compound; symmetry; functional; formation energy [eV/atom]
HfSnO4; P2/c; DFT (PBE); -2.5